First-principles data

We ran DD-RSH-CAM on Zr at the Hf position (Zr_{Hf}) in m-hafnium oxide and found that its closest zirconium–oxygen distance, charge state 0 is 2.03 Å, its Zr displacement from the ideal lattice site, charge state 0 is 0.01 Å, its closest zirconium–oxygen distance, charge state -1 is 2.11 Å and its Zr displacement from the ideal lattice site, charge state -1 is 0.07 Å.